Simulation summary

| crystal | case | functional | remark | O 1s BE shift (initial state only) vs. mean O BE of the defect-free film [eV] | change in the atom's initial-state O 1s binding energy on introducing the defect [eV] |
|---|---|---|---|---|---|
| amorphous InGaZnO4 with a low mass density of 5.53 g cm⁻³ | O atom (bonded to 3 In and 1 Zn; 3.86 Å from the defect) at an O vacancy holding one H (charge +1; as H on metal; the missing O was bonded to 4 In; nearest metals In at 2.2 Å, In at 2.3 Å, In at 2.5 Å, In at 2.5 Å and Ga at 3.5 Å) | r²SCAN | not checked against measurements; a learned potential made the glass; without the cell's charged background, about 0.2 eV higher per unit of positive charge; with the core hole its sign may differ | 0.71 | 0.31 |